DFT results

Formula	Symmetry	Theory	Bulk modulus B_0 [GPa]
Al3AsSb2	I-4m2	optB86b-vdW	57
AlAuMg4	I422	PBEsol	58